First-principles data

F* adlayer on Al/Cu-terminated θ-CuAl2(101), 1.41 nm² cell / rev-vdW-DF2 (remark: not checked against measurements; the surface itself rearranges) / average formation energy per adsorbate at a coverage of 6.4 nm⁻², relative to gas-phase F2: -4.25 eV